Calculations on the (111) surface of L12 Fe3Pd (space group Pm-3m) (4.3 Å film) with MACE-MPA-0 (machine-learned potential) yield a specific surface energy of 1.66 J m⁻².
With r²SCAN, we obtain for a neutral gold-on-scandium antisite in ScAuGe (space group P6_3mc) (36-site supercell) a N(E) within ~0.4 eV of E_F of 0.210 states/eV per atom.